DFT results

When tetragonal GaYN2 (P4/mmm, #123) is calculated with DFT (r2SCAN) (remark: doubtful), the DOS near EF (about ±0.2 eV) is 0.100 states/eV per atom. We ran DFT (PBE) on tetragonal Fe2CoPd (P4/mmm, #123) (+1.6% uniaxial strain along [100], other dimensions held) and found that its DOS near EF (about ±0.2 eV) is 0.712 states/eV per atom, its ⟨vF⟩ is 3.371 10⁵ m/s, its spin polarization near EF is -59.83 %, its highest spin moment of any atom is 2.894 μB, its strain-induced change in total energy is 2.448 meV atom⁻¹ and its σ_uniaxial (tensile > 0) is 4.132 GPa.